Computed values

Task: estimate the r²SCAN result for a neutral Sc vacancy in orthorhombic Ge4 Sc5 (space group Pnma) (Wyckoff position 4c at (0.21, 0.25, 0.0), Sc-rich limit).
Answer: formation energy 2.8 eV

Q: What does HSE06 give for a Se-for-As substitution in triclinic As4 Fe1 Si4 (space group P1) (1a position with (x, y, z) = (0.16, 0.02, 0.31))?
A: The trap level Et − Ev (+1/0) is 1.71 eV and the trap depth Ec − Et (+1/0) is 0.03 eV.